Computed values

formula & symmetry & case & experimental value & theory & result \\
\hline
AlB7N8 & P3m1 & - & - & r2SCAN meta-GGA & lowest optical phonon at the zone centre (negative if imaginary) 135.2 cm⁻¹; mean lattice thermal conductivity at 300 K 250.6 W/(m K); lattice thermal conductivity across the c axis at 300 K 318.4 W/(m K); lattice thermal conductivity along the c axis at 300 K 115.0 W/(m K); mean lattice thermal conductivity at 300 K with a single isotope of each element 336.4 W/(m K) \\
Li$_{2}$Ba$_{2}$SbBi & P$\bar{6}$m2, hexagonal & - & - & SG4 & lowest optical phonon at the zone centre (negative if imaginary) 57.42 cm⁻¹ \\
fergusonite lanthanum orthoniobate & - & biaxial ε$_{∥}$ = +1.2%, (001) plane & unstrained LaNbO4 (C2/c): refractive index 2.105 (at 589 nm, middle principal value) & DFT (PBEsol) & lowest optical phonon at the zone centre (negative if imaginary) 94.73 cm⁻¹; mean electronic relative permittivity 4.852; long-wavelength refractive index (mean over directions) 2.203 \\
ordered HfSn$_{0.5}$Si$_{0.5}$O$_{4}$ & Cmm2, orthorhombic & - & - & DFT (PBEsol) & lowest optical phonon at the zone centre (negative if imaginary) 64.21 cm⁻¹ \\